Computed values

SrNi2Sb2 (P4/nmm), neutral Ni vacancy (5-fold site), 30-atom cell, from the pure elements
functional: DFT (PBEsol)
formation energy: 0.54 eV

ordered ZnSe0.125Te0.875 (#8), neutral fluorine interstitial defect (F_i), 32-atom supercell, referenced to the pure elements
functional: DFT-LDA
remark: doubtful: it includes the strain energy of another functional's geometry
formation energy: -2.15 eV